Formula, System, Method, Remark, Result
"loss of one Br atom from adsorbed SiBr₃ to the surface, forming SiBr₂* and Br*, on Si-terminated WSi₂(112) in the tetragonal phase", -, harmonic transition-state theory on r2SCAN+rVV10//rev-vdW-DF2, the same calculation in rev-vdW-DF2 missed its lab check on barriers; the saddle has no imaginary mode on a rigid slab; the saddle is mainly another motion than the bond's breaking, "log10 of the forward rate coefficient in s⁻¹ at 200 °C 10.8; log10 of the forward rate coefficient in s⁻¹ at 300 °C 11.0; log10 of the forward rate coefficient in s⁻¹ at 400 °C 11.2; log₁₀(k_−1/s⁻¹), reverse step, per site with θ = 1 for each reacting adsorbate, T = 300 °C 5.8"
MoO₂F₂(ads) → MoOF₂(ads) + O(ads) on the Mo(110) surface, -, harmonic transition-state theory on RPBE//rev-vdW-DF2, it probably has a faster way to split, "log10 of the forward rate coefficient in s⁻¹ at 200 °C 10.8; log10 of the forward rate coefficient in s⁻¹ at 300 °C 11.2; log10 of the forward rate coefficient in s⁻¹ at 400 °C 11.4; log₁₀(k_−1/s⁻¹), reverse step, per site with θ = 1 for each reacting adsorbate, T = 300 °C 7.5; log10 of the probability of reaction per surface impingement from the gas at 300 °C 0.0"
SiBr₂Cl* → SiBr₂* + Cl* on the Si-terminated C54-TiSi₂(111) surface, -, harmonic transition-state theory on optB88-vdW//rev-vdW-DF2, the same calculation in rev-vdW-DF2 missed its lab check on barriers, "log10 of the forward rate coefficient in s⁻¹ at 200 °C 10.4; log10 of the forward rate coefficient in s⁻¹ at 300 °C 10.8; log10 of the forward rate coefficient in s⁻¹ at 400 °C 11.1; log₁₀(k_−1/s⁻¹), reverse step, per site with θ = 1 for each reacting adsorbate, T = 300 °C 11.6"
cyclo[CCHCHCHCH]* → CHCHCHCHC* on Ru(0001), -, harmonic transition-state theory on RPBE//rev-vdW-DF2, -, "log10 of the forward rate coefficient in s⁻¹ at 200 °C 6.7; log10 of the forward rate coefficient in s⁻¹ at 300 °C 7.8; log10 of the forward rate coefficient in s⁻¹ at 400 °C 8.5; log10(k_−1/s⁻¹), reverse step, T = 300 °C 0.6"
CH₂N(ads) → HCN(ads) + H(ads) on the Rh(111) surface, -, harmonic transition-state theory on r2SCAN+rVV10//rev-vdW-DF2, the same calculation in rev-vdW-DF2 missed its lab check on barriers; the slab's lower magnetic state isn't used, "log10 of the forward rate coefficient in s⁻¹ at 200 °C 5.7; log10 of the forward rate coefficient in s⁻¹ at 300 °C 7.1; log10 of the forward rate coefficient in s⁻¹ at 400 °C 8.0; log₁₀(k_−1/s⁻¹), reverse step, per site with θ = 1 for each reacting adsorbate, T = 300 °C 6.2"
the reaction C2* → 2 C* on Ir(111), -, harmonic transition-state theory on r2SCAN+rVV10//rev-vdW-DF2, the same calculation in rev-vdW-DF2 missed its lab check on barriers, "log10 of the forward rate coefficient in s⁻¹ at 200 °C 2.8; log10 of the forward rate coefficient in s⁻¹ at 300 °C 4.5; log10 of the forward rate coefficient in s⁻¹ at 400 °C 5.8; log₁₀(k_−1/s⁻¹), reverse step, per site with θ = 1 for each reacting adsorbate, T = 300 °C -4.5"
*SiCl₂I₂ → *SiCl₂I + *I on the Co/Si-terminated CoSi(100) facet, -, harmonic transition-state theory on optB88-vdW//rev-vdW-DF2, "the same calculation in rev-vdW-DF2 missed its lab check on barriers; an adsorbed state has a lower form, perhaps behind a barrier", log10 of the forward rate coefficient in s⁻¹ at 200 °C 11.7; log10 of the forward rate coefficient in s⁻¹ at 300 °C 11.9; log10 of the forward rate coefficient in s⁻¹ at 400 °C 12.0
*AlClI₃ → *AlI₃ + *Cl on the Al/Ni-terminated NiAl(110) facet, -, harmonic transition-state theory on optB88-vdW//rev-vdW-DF2, the same calculation in rev-vdW-DF2 missed its lab check on barriers; an adsorbate has partly split; no saddle was found on the path, log10 of the forward rate coefficient in s⁻¹ at 200 °C 5.6; log10 of the forward rate coefficient in s⁻¹ at 300 °C 7.0; log10 of the forward rate coefficient in s⁻¹ at 400 °C 8.0
reaction Rh(acac)(CO)* → Rh(CO)* + acac* on Al/Rh-terminated RhAl(110), acac: acetylacetonate, harmonic transition-state theory on r2SCAN+rVV10//rev-vdW-DF2, the same calculation in rev-vdW-DF2 missed its lab check on barriers, "log10 of the forward rate coefficient in s⁻¹ at 200 °C 4.4; log10 of the forward rate coefficient in s⁻¹ at 300 °C 6.1; log10 of the forward rate coefficient in s⁻¹ at 400 °C 7.2; log₁₀(k_−1/s⁻¹), reverse step, per site with θ = 1 for each reacting adsorbate, T = 300 °C 9.8"
"CH₃C(O)CHC(CH₂)O_ad → CH₃C(O)CHCCH₂_ad + O_ad on IrSi (011) (Si-terminated, axes b < a < c)", -, harmonic transition-state theory on r2SCAN+rVV10//rev-vdW-DF2, the same calculation in rev-vdW-DF2 missed its lab check on barriers, "log10 of the forward rate coefficient in s⁻¹ at 200 °C -2.3; log10 of the forward rate coefficient in s⁻¹ at 300 °C 0.6; log10 of the forward rate coefficient in s⁻¹ at 400 °C 2.7; log₁₀(k_−1/s⁻¹), reverse step, per site with θ = 1 for each reacting adsorbate, T = 300 °C 9.5"
"loss of one F atom from adsorbed SiClF to the surface, forming SiCl* and F*, on Si-terminated MoSi₂(112) in the tetragonal phase", -, harmonic transition-state theory on RPBE//rev-vdW-DF2, the saddle has no imaginary mode on a rigid slab; the surface itself rearranges, log10 of the forward rate coefficient in s⁻¹ at 200 °C 4.0; log10 of the forward rate coefficient in s⁻¹ at 300 °C 5.5; log10 of the forward rate coefficient in s⁻¹ at 400 °C 6.5
"detachment of CH₃ from surface-bound W(CH₃), with both CH₃ and W staying adsorbed, on W(110)", -, harmonic transition-state theory on r2SCAN+rVV10//rev-vdW-DF2, the same calculation in rev-vdW-DF2 missed its lab check on barriers, "log10 of the forward rate coefficient in s⁻¹ at 200 °C 7.4; log10 of the forward rate coefficient in s⁻¹ at 300 °C 8.1; log10 of the forward rate coefficient in s⁻¹ at 400 °C 8.5; log₁₀(k_−1/s⁻¹), reverse step, per site with θ = 1 for each reacting adsorbate, T = 300 °C 6.0"
CNH* → CN* + H* on the Si-terminated NiSi₂(111) surface, -, harmonic transition-state theory on optB88-vdW//rev-vdW-DF2, the same calculation in rev-vdW-DF2 missed its lab check on barriers, "log10 of the forward rate coefficient in s⁻¹ at 200 °C 8.7; log10 of the forward rate coefficient in s⁻¹ at 300 °C 9.6; log10 of the forward rate coefficient in s⁻¹ at 400 °C 10.3; log₁₀(k_−1/s⁻¹), reverse step, per site with θ = 1 for each reacting adsorbate, T = 300 °C 3.5"
CH₂C* → CH₂* + C* on Ni(111), -, harmonic transition-state theory on RPBE//rev-vdW-DF2, -, "log10 of the forward rate coefficient in s⁻¹ at 200 °C -5.0; log10 of the forward rate coefficient in s⁻¹ at 300 °C -1.9; log10 of the forward rate coefficient in s⁻¹ at 400 °C 0.3; log₁₀(k_−1/s⁻¹), reverse step, per site with θ = 1 for each reacting adsorbate, T = 300 °C 6.1"
the reaction MoNI2* → MoNI* + I* on Mo/N-terminated β-Mo2N(001), -, harmonic transition-state theory on r2SCAN+rVV10//rev-vdW-DF2, the same calculation in rev-vdW-DF2 missed its lab check on barriers; the saddle has no imaginary mode on a rigid slab, "log10 of the forward rate coefficient in s⁻¹ at 200 °C 12.1; log10 of the forward rate coefficient in s⁻¹ at 300 °C 12.1; log10 of the forward rate coefficient in s⁻¹ at 400 °C 12.1; log₁₀(k_−1/s⁻¹), reverse step, per site with θ = 1 for each reacting adsorbate, T = 300 °C 7.5"
elementary step TiCl₃* → TiCl₂* + Cl* on the Al-terminated (110) surface of γ-TiAl, -, harmonic transition-state theory on rev-vdW-DF2, this method missed its lab check on barriers, "log10 of the forward rate coefficient in s⁻¹ at 200 °C 8.6; log10 of the forward rate coefficient in s⁻¹ at 300 °C 9.3; log10 of the forward rate coefficient in s⁻¹ at 400 °C 9.8; log₁₀(k_−1/s⁻¹), reverse step, per site with θ = 1 for each reacting adsorbate, T = 300 °C 11.8"